| Compound | Space group | Method | Bulk modulus [GPa] |
|---|---|---|---|
| Ca4InSi3 | Pmm2 | r2SCAN | 50 |
| CaLaCuZn | F-43m | r2SCAN | 48 |
| La2GaSe | Cmcm | r2SCAN+rVV10 | 64 |
| MnFe5 | Cmmm | r2SCAN | 149 |